Computed values

Crystal & Symmetry & Case & Method & Remark & Result \\
\hline
gas-phase reaction NbEt5 + H2O → NbEt4(OH) + C2H6 & - & - & PBE0-D3(BJ) & not checked against measurements; the barrier from the reactants' complex may be much higher & ΔH‡ (298 K), one step, relative to separated reactants 18.7 kJ/mol; Eyring activation entropy of one step at 298 K and 1 bar, with separated reactants as reference -157 J/(mol K) \\
surface reaction cyclo[CH$_{2}$CH$_{2}$CHCHCH](ads) → CpH(ads) + H(ads) on Pt(111) & - & - & rev-vdW-DF2 & not checked against measurements & reaction energy at infinite separation of the adsorbed species -0.23 eV \\
F-covered amorphous HfO$_{2}$ (6.7 F atoms/nm²) & - & reaction Hf* + 4 F* + SiCl4(g) → Hf vacancy + HfF3Cl(g) + SiFCl3(g) at a top Hf atom (originally bonded to 5 F and 1 O), 1.19 nm² cell & r2SCAN+rVV10 & this method missed its lab check on which materials etch; one patch of a glass that a learned potential made; the surface is metastable, as it has a lower form & overall reaction energy per atom removed 3.95 eV \\
diamond-cubic Ge & Fd$\bar{3}$m, #227 & complex formed by C at a substitutional site and the vacancy, net spin 2 μB at charge -2 and 1 μB at charge -3 & HISS + one-dimensional multiphonon theory with HSE06 coupling & the spin is unsure; from an extrapolated curve; such values missed their lab check badly, and real capture can be far faster & direct MPE electron capture cross section at room temperature (initial charge -2) 8.8e-17 cm² \\
Si$_{0.5}$Ge$_{0.5}$(100)-(2×1), with one H on each dimer atom & - & etch step H(g) → H (on its neighbour Ge), with the surface's Ge-Ge parted (the first reaction of H• near the Si-Ge back bond of (*Ge)(*Si)SiH2; once the site has reacted with 1 H2), at a site where one Ge atom starts bonded to Si at 2.39, Ge at 2.43, Ge at 2.44, Ge at 2.45 Å, 1.22 nm² cell & r2SCAN+rVV10 & not checked against measurements; one random arrangement of the alloy & reaction energy from the separated reactants to the product -0.89 eV \\
reaction Ru(chd)(CO)2* → Ru(CO)2* + chd* on Ru(10-15) & - & chd: 1,3-cyclohexadiene & rev-vdW-DF2 & the barrier may be far too high, as the path may not begin at the reactant's lowest pose & Ru-C bond length in the transition state (breaking bond) 3.04 angstrom; magnitude of the imaginary frequency at the transition state in the rigid-slab approximation 81 cm⁻¹; Bader charge on the adsorbate in the transition state (net) -0.83 e; E$_{ZPE}$(TS) − E$_{ZPE}$(IS) -0.14 eV \\
Cu substituting for one W atom at a depth of 3.1 Å in W(100) & - & - & RPBE on rescaled rev-vdW-DF2 geometries & the same calculation in rev-vdW-DF2 missed its lab check on pure metals & Cu-for-W substitution energy vs. solid copper and tungsten 1.51 eV; E$_{segr}$ from a like site at 4.6 Å depth to this site (negative if exothermic) -0.11 eV \\
wurtzite GaN & P6$_{3}$mc, #186 & Ta incorporated on the Ga sublattice, charge +2, no free-carrier scattering, 1e20 defects/cm³, averaged over directions & HSE06 (partly with r2SCAN force constants) + T-matrix and Boltzmann transport & the same calculation in r2SCAN missed its lab check on dopants that give free carriers; from a small supercell, whose images affect the defect strongly & κ$_{lat}$ at room temperature with the defects modeled as pure mass disorder 118 W m⁻¹ K⁻¹ \\